{"compound": "CH3N(CH3)CH2C(CH3)(O)O* + O* → CH3N(CH2)CH2C(CH3)(O)O* + OH* on Cu(111)", "method": "harmonic transition-state theory on r2SCAN+rVV10//rev-vdW-DF2", "remark": "the same calculation in rev-vdW-DF2 missed its lab check on barriers", "log10 of the forward rate constant in s⁻¹ (200 °C, per site at unit coverages)": 3.1, "log10 of the forward rate constant in s⁻¹ (300 °C, per site at unit coverages)": 5.0, "log10 of the forward rate constant in s⁻¹ (400 °C, per site at unit coverages)": 6.4, "log10 of the backward rate constant in s⁻¹ (300 °C, per site at unit coverages)": 4.5}
{"compound": "gas-phase reaction Ag(hfac)(C2H4) → Ag(hfac) + C2H4", "system": "hfac: hexafluoroacetylacetonato", "method": "CCSD(T)//PBE0-D3(BJ)", "remark": "not checked against measurements", "bond dissociation enthalpy at 298 K [kJ/mol]": 115.4}
{"compound": "amorphous In-Ga-Zn oxide (In:Ga:Zn = 5:1:3)", "system": "O atom (bonded to 1 In, 1 Ga and 1 Zn; 3.90 Å from the defect) at an O vacancy (charge +2; the missing O was bonded to 3 In; nearest metals In at 2.1 Å, In at 2.4 Å, In at 2.5 Å, Ga at 3.1 Å and Zn at 3.5 Å)", "method": "r2SCAN", "remark": "such values missed their lab check; a learned potential made the glass", "quadrupole coupling C_Q of ¹⁷O [MHz]": 5.79, "field-gradient asymmetry η": 0.32}
{"compound": "corundum-type gallium oxide", "system": "Ga-site Sb, each chemical potential set to the energy per atom of the pure element", "method": "r2SCAN with HSE06 band edges", "remark": "not checked against measurements", "formation energy with Fermi level in mid gap [eV]": 1.20, "most stable charge with Fermi level in mid gap [e]": 2}
{"compound": "Pd2As", "space_group": "P-62m", "system": "r2SCAN structure", "method": "LAK + Boltzmann transport with a constant relaxation time", "remark": "the same calculation in r2SCAN missed its lab check on Hall coefficients for a constant mean free path", "ordinary weak-field Hall coefficient at 295 K (negative if electron-like) (field along a) [×10⁻¹⁰ m³/C]": 0.321, "ordinary weak-field Hall coefficient at 295 K (negative if electron-like) (field along c) [×10⁻¹⁰ m³/C]": 0.193, "ordinary weak-field Hall coefficient at 295 K (negative if electron-like) (averaged over directions) [×10⁻¹⁰ m³/C]": 0.278}
{"compound": "hydroxylated tetragonal SrTiO3(001), SrO-ended, with 3.3 OH that bridge two Sr and 3.3 lattice OH per nm²", "system": "etch step *Sr + *OH + HCl(g) → *Sr-Cl + H2O(g) (HCl turning OH into H2O, with its Cl going to Sr), 1.21 nm² slab cell", "method": "r2SCAN+rVV10", "remark": "not checked against measurements; no saddle was found; the surface is metastable, as it has a lower form", "activation barrier (from the start of the path) [eV]": 0.00}
{"compound": "OH-terminated amorphous SiO2 (4.1 OH nm⁻²)", "system": "(tert-butyl)phosphine adsorbed, in-plane cell area 1.45 nm²", "method": "ωB97M-V//r2SCAN+rVV10", "remark": "not checked against measurements; one patch of a glass that a learned potential made; the slab has a lower form", "molecular adsorption energy (negative if bound) [eV]": -0.84}
{"compound": "adsorbate-free CoSi2(111) slab with a Si–Co–Si surface trilayer", "system": "etch step HBr(g) → Br (on 1 Co and 1 Si) + H (on 1 Co and 1 Si) (HBr breaking its H-Br bond), 1.10 nm² slab cell", "method": "transition-state theory on rev-vdW-DF2//r2SCAN+rVV10", "remark": "not checked against measurements", "log10 of the rate of crossing the barrier in s⁻¹ (from the gas at 1 Torr, per free site, 250 °C)": 4.4, "log10 of the rate of crossing the barrier in s⁻¹ (from the gas at 1 Torr, per free site, 600 °C)": 4.0, "log10 of the rate constant of crossing the barrier in s⁻¹ (from the adsorbed state, 25 °C)": 11.2, "log10 of the rate constant of crossing the barrier in s⁻¹ (from the adsorbed state, 250 °C)": 11.6}
{"compound": "reaction Rh(acac)(CO)* → Rh(CO)* + acac* on Si-terminated MnP-type RhSi(011) (axes b < a < c)", "system": "acac: acetylacetonate", "method": "optB88-vdW//rev-vdW-DF2", "remark": "the same calculation in rev-vdW-DF2 missed its lab check", "activation barrier from the adsorbed reactant [eV]": 0.97}
{"compound": "Ge (germanium)", "system": "single vacancy, at the measured lattice, charge -1, spin 1/2, about Cs symmetry, nucleus: Ge with 3 Ge at 2.49 Å, with the most spin", "method": "PBEsol on HSE06 geometries", "remark": "probably depends on the cell's size; sensitive to the k-mesh; rough, as it's sensitive to the k-mesh; the isotropic part lacks core polarization", "isotropic ⁷³Ge hyperfine coupling a [MHz]": -113, "axial ⁷³Ge hyperfine coupling b (A∥ = a + 2b) [MHz]": -7.51}
{"compound": "Si(100)-(2×1) slab with one NH2 at the same end of every dimer in a row and one H at the opposite end", "system": "Cl atom (bonded to B; one of 3 alike) of intact adsorbed BCl3, θ = 0.85 nm⁻²", "method": "PBEsol ΔSCF on r2SCAN+rVV10 geometries", "remark": "its lab check passed, but had no case like this", "core-level Cl 2p3/2 binding energy (from the vacuum level of the adsorbate-free surface, calibrated to one measured line) [eV]": 203.44}
{"compound": "clean TiN(100) surface", "system": "reaction C5H13O2Si* → C3H7* + C2H6O2Si* at a full inhibitor layer of trimethoxy(propyl)silane (bound by Si(nPr)(OMe)3 → SiC5H13O2* + CH3O*; 1.7 per nm²), in-plane cell area 1.78 nm²", "method": "transition-state theory on optB88-vdW//r2SCAN+rVV10", "remark": "r2SCAN+rVV10 missed its lab check on layers' densities and losses; an unconfirmed saddle; the products may lie far above their lowest places; the saddle may be that of another motion; with estimated vibrations", "log10 of the reverse rate constant in s⁻¹ (250 °C)": 12.4}
{"compound": "4H-silicon carbide", "system": "Si-site Ni, 4H polytype, charge +1, spin 1/2, on the hexagonal site of Si, about Cs symmetry, nucleus: C with 4 Si at 1.88 to 1.89 Å, 4.74 Å from the atom with the most spin, mean of 2 alike", "method": "r2SCAN on HSE06 geometries", "net spin on the atom (in its Voronoi cell) [electrons]": 0.016}
{"compound": "a shorted capacitor of wurtzite Al0.75Sc0.25N (0001) between Ta-ended TaC(111) electrodes", "system": "8 cation planes thick, ordered alloy with zigzag chains of the rarer cation, rock-salt TaC strained to fit the film, abrupt single-domain model", "method": "spin-polarized r2SCAN+rVV10 on geometries relaxed without spin", "remark": "the same calculation in r2SCAN+rVV10 missed its lab check; includes any change in the interface's bonding", "change in the electron barrier on polarization switching (pointing away from the electrode minus toward it) [eV]": 0.91}
{"compound": "the reaction Mo(C6H6)* + O* → Mo(cyclo[CCHCHCHCHCH])* + OH* on Mo(111)", "method": "rev-vdW-DF2", "C-H distance in the transition state (breaking bond) [Å]": 1.45, "H-O distance in the transition state (forming bond) [Å]": 1.24, "magnitude of the transition state's imaginary frequency (rigid slab) [cm-1]": 1383, "net Bader charge on the adsorbate in the transition state [e]": -1.74, "zero-point correction to the forward barrier [eV]": -0.26}
{"compound": "ferroelectric orthorhombic hafnium oxide", "system": "H interstitial, net spin moment: 0 μB for charge +1, 1 μB for charge 0", "method": "HSE06", "remark": "one charge is never the lowest (negative U)", "mass-weighted displacement ΔQ between the charge states (+1/0) [amu^½ Å]": 2.71, "largest displacement of an atom between the charge states (+1/0) [Å]": 0.45}